First-principles data

| compound | symmetry | system | functional | remark | result |
|---|---|---|---|---|---|
| diamond cubic elemental tin | - | Li at a substitutional site, sublattice concentration 1/32 | AM05 | doubtful: it includes the strain energy of another functional's geometry | substitutional energy 1.27 eV |
| Cl6Cu2InTl | R-3, rhombohedral | Ti-for-In substitution, sublattice concentration 1/4 | DD-RSH-CAM | - | total spin moment ms of the cell 1 μB; maximum site-projected spin moment 0.919 μB |